{"formula": "amorphous InGaZnO4 (cooled at 270 K/ps)", "case": "Ga atom (bonded to 4 O; 3.75 Å from the defect) at an O vacancy (charge +2; the missing O was bonded to 1 In, 1 Ga and 1 Zn; nearest metals Zn at 1.7 Å, In at 2.1 Å, Ga at 2.9 Å, Zn at 3.2 Å and Zn at 3.5 Å)", "xc": "DFT (r2SCAN)", "remark": "such values missed their lab check; a learned potential made the glass; includes a lasting rearrangement of the glass", "⁷¹Ga quadrupolar coupling constant C_Q [MHz]": 12.1, "asymmetry parameter η of the electric field gradient tensor": 0.69}
{"formula": "amorphous In-Ga-Zn oxide (In:Ga:Zn = 1:3:6)", "case": "Ga atom (bonded to 5 O at 1.82 to 2.09 Å), defect-free, quenched sample 2", "xc": "DFT (r2SCAN)", "remark": "such values missed their lab check; a learned potential made the glass", "⁷¹Ga quadrupolar coupling constant C_Q [MHz]": -22.6, "asymmetry parameter η of the electric field gradient tensor": 0.84}
{"formula": "amorphous In-Ga-Zn-O (In:Ga:Zn = 2:1:1)", "case": "Ga atom (bonded to 5 O; 2.47 Å from the defect) at interstitial H (charge -1; as a hydroxyl; nearest metals Ga at 2.5 Å, Ga at 2.6 Å, In at 2.7 Å, In at 2.7 Å and In at 2.8 Å)", "xc": "HSE06 on r²SCAN geometries", "remark": "such values missed their lab check; a learned potential made the glass; metals trap two of the electrons, and in HSE06 such forms are almost never as stable as charge +1; includes a lasting rearrangement of the glass", "⁷¹Ga quadrupolar coupling constant C_Q [MHz]": 20.2}
{"formula": "amorphous In-Ga-Zn-O (In:Ga:Zn = 3:2:1)", "case": "Ga atom (neighbours O at 1.84, 1.84 and 1.88 Å; H at 1.59 Å; nearest metal Ga at 3.00 Å; 1.59 Å from the defect) at an O vacancy holding two H (charge 0; as two H on metals; the missing O was bonded to 2 In, 1 Ga and 1 Zn; nearest metals Zn at 1.9 Å, Ga at 2.1 Å, In at 2.5 Å, In at 3.1 Å and In at 3.6 Å)", "xc": "LAK on r²SCAN geometries", "remark": "such values missed their lab check; a learned potential made the glass", "⁷¹Ga quadrupolar coupling constant C_Q [MHz]": 25.4, "asymmetry parameter η of the electric field gradient tensor": 0.27}
{"formula": "amorphous In-Ga-Zn-O (In:Ga:Zn = 1:1:4)", "case": "Ga atom (bonded to 4 O; 3.86 Å from the defect) at an O vacancy (charge +2; the missing O was bonded to 1 In and 3 Zn; nearest metals Zn at 1.9 Å, Zn at 2.1 Å, In at 2.2 Å, Zn at 2.5 Å and Zn at 3.6 Å)", "xc": "DFT (r2SCAN)", "remark": "such values missed their lab check; a learned potential made the glass", "⁷¹Ga quadrupolar coupling constant C_Q [MHz]": -18.7, "asymmetry parameter η of the electric field gradient tensor": 0.44}
{"formula": "amorphous In-Ga-Zn-O (In:Ga:Zn = 1:3:2)", "case": "Ga atom (bonded to 4 O; 3.39 Å from the defect) at an O vacancy holding one H (charge -1; as H on metal; the missing O was bonded to 3 Ga; nearest metals Ga at 1.4 Å, In at 2.1 Å, Zn at 2.4 Å, Ga at 3.3 Å and Ga at 3.4 Å)", "xc": "LAK on r²SCAN geometries", "remark": "such values missed their lab check; a learned potential made the glass; metals trap two of the electrons, and in HSE06 such forms are almost never as stable as charge +1", "⁷¹Ga quadrupolar coupling constant C_Q [MHz]": 17.6}
{"formula": "amorphous In-Ga oxide (In:Ga = 1:2)", "case": "Ga atom (bonded to 5 O at 1.89 to 2.02 Å), defect-free, quenched sample 1", "xc": "DFT (r2SCAN)", "remark": "such values missed their lab check; a learned potential made the glass", "⁷¹Ga quadrupolar coupling constant C_Q [MHz]": 17.1, "asymmetry parameter η of the electric field gradient tensor": 0.80}
{"formula": "Ga2O3 in the amorphous phase", "case": "Ga atom (bonded to 5 O at 1.90 to 1.97 Å), defect-free, melt-quenched sample 1", "xc": "DFT (r2SCAN)", "remark": "such values missed their lab check; a learned potential made the glass", "⁷¹Ga quadrupolar coupling constant C_Q [MHz]": -11.9, "asymmetry parameter η of the electric field gradient tensor": 0.50}
{"formula": "amorphous In-Ga-Zn-O (In:Ga:Zn = 1:1:2)", "case": "Ga atom (bonded to 4 O; 3.21 Å from the defect) at interstitial H (charge -1; as H on metal; nearest metals Ga at 1.6 Å, Zn at 1.9 Å, Zn at 2.3 Å, In at 3.0 Å and Zn at 3.2 Å)", "xc": "HSE06 on r²SCAN geometries", "remark": "such values missed their lab check; a learned potential made the glass; usually not the lowest form at this charge; includes a lasting rearrangement of the glass", "⁷¹Ga quadrupolar coupling constant C_Q [MHz]": -13.8}
{"formula": "amorphous gallium zinc oxide with an atomic Ga:Zn ratio of 5:1", "case": "Ga atom (bonded to 5 O; 2.55 Å from the defect) at interstitial H (charge -1; as a hydroxyl; nearest metals Ga at 2.4 Å, Ga at 2.6 Å, Ga at 2.6 Å, Ga at 2.8 Å and Zn at 2.8 Å)", "xc": "HSE06 on r²SCAN geometries", "remark": "such values missed their lab check; a learned potential made the glass; it may ionize in a larger cell; metals trap two of the electrons, and in HSE06 such forms are almost never as stable as charge +1; includes a lasting rearrangement of the glass", "⁷¹Ga quadrupolar coupling constant C_Q [MHz]": 12.4}
{"formula": "amorphous gallium zinc oxide with an atomic Ga:Zn ratio of 1:2", "case": "Ga atom (bonded to 4 O at 1.84 to 1.86 Å), defect-free, melt-quenched sample 1", "xc": "LAK on r²SCAN geometries", "remark": "such values missed their lab check; a learned potential made the glass", "⁷¹Ga quadrupolar coupling constant C_Q [MHz]": 9.4}
{"formula": "amorphous In-Ga-Zn-O (In:Ga:Zn = 2:1:3)", "case": "Ga atom (bonded to 5 O; 3.15 Å from the defect) at an O vacancy holding two H (charge +2; as one H on metal and a hydroxyl; the missing O was bonded to 1 In and 3 Zn; nearest metals Zn at 1.7 Å, Zn at 2.2 Å, Zn at 2.2 Å, In at 2.5 Å and Zn at 3.0 Å)", "xc": "HSE06 on r²SCAN geometries", "remark": "such values missed their lab check; a learned potential made the glass", "⁷¹Ga quadrupolar coupling constant C_Q [MHz]": 7.8}
{"formula": "amorphous gallium zinc oxide with an atomic Ga:Zn ratio of 1:1", "case": "Ga atom (bonded to 4 O; 3.55 Å from the defect) at an O vacancy (charge +2; the missing O was bonded to 1 Ga and 3 Zn; nearest metals Ga at 2.5 Å, Zn at 2.6 Å, Zn at 2.7 Å, Zn at 2.8 Å and Ga at 3.6 Å)", "xc": "HSE06 on r²SCAN geometries", "remark": "such values missed their lab check; a learned potential made the glass; includes a lasting rearrangement of the glass", "⁷¹Ga quadrupolar coupling constant C_Q [MHz]": 25.0}
{"formula": "amorphous In-Ga-Zn-O (In:Ga:Zn = 2:3:1)", "case": "Ga atom (bonded to 4 O; 3.53 Å from the defect) at an O vacancy holding one H (charge +1; as H on metal; the missing O was bonded to 1 In and 2 Ga; nearest metals Ga at 2.0 Å, In at 2.0 Å, Ga at 2.4 Å, Ga at 3.5 Å and Zn at 3.5 Å)", "xc": "DFT (r2SCAN)", "remark": "such values missed their lab check; a learned potential made the glass", "⁷¹Ga quadrupolar coupling constant C_Q [MHz]": 9.2, "asymmetry parameter η of the electric field gradient tensor": 0.12}
{"formula": "amorphous In-Ga-Zn-O (In:Ga:Zn = 3:1:2)", "case": "Ga atom (bonded to 4 O at 1.81 to 1.88 Å) (the higher in coupling of 2 such), defect-free, melt-quenched sample 4", "xc": "HSE06 on r²SCAN geometries", "remark": "such values missed their lab check; a learned potential made the glass", "⁷¹Ga quadrupolar coupling constant C_Q [MHz]": 19.3}
{"formula": "amorphous indium gallium oxide with an atomic In:Ga ratio of 1:5", "case": "Ga atom (bonded to 4 O; 3.02 Å from the defect) at interstitial H (charge +1; as a hydroxyl; nearest metals In at 2.4 Å, Ga at 2.5 Å, In at 2.6 Å, Ga at 3.0 Å and Ga at 3.4 Å)", "xc": "HSE06 on r²SCAN geometries", "remark": "such values missed their lab check; a learned potential made the glass", "⁷¹Ga quadrupolar coupling constant C_Q [MHz]": 23.8}